DFT results

Formula & System & Functional & Remark & Reaction energy of passivation with F2 as the atomic reservoir, E_F at midgap of amorphous InGaZnO4 (negative if exothermic) [eV] & Passivation reaction energy at the midgap Fermi level of amorphous InGaZnO4, HF consumed and 1/2 H2 formed (negative if exothermic) [eV] \\
\hline
missing O atom with F added, near the boundary of amorphous SiO2 on amorphous InGaZnO4 & 0.8 Å into the amorphous InGaZnO4 from interface 1 & r2SCAN meta-GGA & one site in one model; a lower structure may be missing; not checked against measurements & -4.21 & -1.39 \\